DFT results

[PBE0] monoclinic CrSrN2 (P21/c, No. 14): volume = 14.9 Å³ per atom